Simulation summary

crystal, space group, method, calculated band gap E_g [eV]
ZnMnO2, P3m1, r2SCAN+U, 0.76